La2AuSi2 in C2/m by DFT (r2SCAN) -> average nearest-neighbor distance around Au (CN = 3) 2.536 angstrom